First-principles data

With r2SCAN+rVV10, we obtain for Nb(AsF6)F4 (P-1) an electron band mass of 11.00 m₀.
With r2SCAN+rVV10 shifted to the HSE06 gap, we obtain for K2BeSe2 (Ibam) an absorption threshold for vertical transitions at α = 1 μm⁻¹ of 4.04 eV, a calculated absorption onset relative to the band gap of 0.27 eV, an absorption threshold for vertical transitions at α = 10 μm⁻¹ of 4.58 eV, an optical absorption coefficient for vertical transitions at a wavelength of 589 nm of 0.00 per μm and an ideal PCE at 0.5 μm absorber thickness (direct transitions only) of 0.0 %.
With r2SCAN meta-GGA, we obtain for tin-119 Mössbauer spectra of LuNi5Sn (Pnma) a δIS (Sn, rel. to CaSnO3 or SnO2) of 1.41 mm/s, a nuclear quadrupole splitting of Sn of 0.67 mm/s, a zz component of the Sn electric-field-gradient tensor in its principal axis system of -7.24 ×10²¹ V/m² and an asymmetry parameter of the electric field gradient at Sn of 0.88.
Calculations on half-Heusler ScPtBi with r2SCAN meta-GGA yield a Pugh's ductility index (B/G) of 2.29, a speed of longitudinal sound waves of 3.99 km s⁻¹, a transverse wave speed cT of 2.10 km s⁻¹, an average acoustic velocity of 2.34 km s⁻¹, a Debye temp. of 246 K and a minimum lattice contribution to the thermal conductivity of 0.57 W/mK.
With r2SCAN shifted to the HSE06 gap, we obtain for FrInH4 (I4_1/amd) a n(E ⊥ c) at 589 nm of 1.75 and a refractive index along the c axis at 589 nm of 1.74.
Calculations on Y3Pd3In2Sn (Amm2) with r2SCAN meta-GGA yield a shear modulus G of 38.8 GPa, a Young's modulus (Y) of 103 GPa, a ν of 0.32, a calculated density of 7.95 g cm⁻³, a bulk modulus of elasticity of 97.4 GPa and a universal elastic anisotropy (AU) of 1.0.
With r2SCAN meta-GGA, we obtain for CeCuOTe (P2_1/m) an elastic stiffness constant C44 of 23.4 GPa, an elastic stiffness constant C55 of 22.5 GPa, an elastic stiffness constant C66 of 39.7 GPa, an elastic stiffness constant C15 of 8.6 GPa, an elastic stiffness constant C25 of 2.7 GPa and an elastic stiffness constant C35 of -0.7 GPa.
With r2SCAN meta-GGA, we obtain for Pb2LuAl3O8 (Pn-3m) an electron occupation of the 4f subshell per lutetium atom of 14, a mean energy of the filled lutetium 4f states measured from the valence band edge of -2.38 eV, an electron occupation of the 3p subshell per aluminum atom of 0.7, a mean energy of the filled aluminum 3p states measured from the valence band edge of -3.40 eV, an electron occupation of the 2p subshell per oxygen atom of 5.1 and a mean energy of the filled oxygen 2p states measured from the valence band edge of -2.24 eV.
With r2SCAN meta-GGA, we obtain for Ba3ZnNb2O9 (P-3m1) an electron density-of-states effective mass of 1.2 m₀, a Nc at 300 K of 3.1e+19 cm^-3, an energy of the next conduction band above the lowest one of 0.11 eV, a hole effective mass mh* of 1.7 m₀, a DOS effective mass m*_DOS (holes) of 4.7 m₀ and an effective density of states at the valence band edge at 300 K of 2.5e+20 cm^-3.
Calculations on SnB12H12 (C2/c) with HSE06 hybrid DFT yield a calculated minimum direct energy gap of 4.31 eV, a calculated energy gap including spin-orbit interaction of 4.22 eV and a calculated minimum vertical band gap in the presence of SOC of 4.22 eV.
With r2SCAN meta-GGA, we obtain for Ba2Rh2Sn2N (C2/m) a shear modulus G of 21.6 GPa, a Young's modulus (Y) of 56.8 GPa, a ν of 0.32, a calculated density of 6.77 g cm⁻³, a bulk modulus of elasticity of 48.9 GPa and a universal elastic anisotropy (AU) of 0.62.
Calculations on RbTlSiSe3 (C2/m) with r2SCAN+rVV10 yield a mean Bader basin volume V_Bader of Rb of 28.7 Å3, a mean Bader basin volume V_Bader of Tl of 32.5 Å3, a mean Bader basin volume V_Bader of Si of 8.5 Å3 and a mean Bader basin volume V_Bader of Se of 38.2 Å3.
Calculations on CaCrO4·H2O (Pbca) with r2SCAN meta-GGA yield an effective mass of electrons along the crystallographic a axis of 9.8 m₀, a me* along b of 12 m₀ and an electron effective mass along the c axis of 23 m₀.
Calculations on Ba2Mg2Ga (C2/c) with r2SCAN meta-GGA yield a mean Bader basin volume V_Bader of Ba of 34.8 Å3, a mean Bader basin volume V_Bader of Mg of 24.4 Å3 and a mean Bader basin volume V_Bader of Ga of 53.3 Å3.
With r2SCAN+U+rVV10, we obtain for Fe5(TeO3)6Cl2 (P1) an electron density-of-states effective mass of 6.2 m₀, a Nc at 300 K of 3.8e+20 cm^-3, an energy separation to the next conduction band of the same spin of 0.02 eV, an energy of the opposite-spin conduction band minimum above the CBM of 0.26 eV, a hole effective mass mh* of 29 m₀ and a DOS effective mass m*_DOS (holes) of 8.5 m₀.
Calculations on ZrPd6Al5 (Cmmm) with r2SCAN meta-GGA yield a formation energy of -0.8 eV atom⁻¹.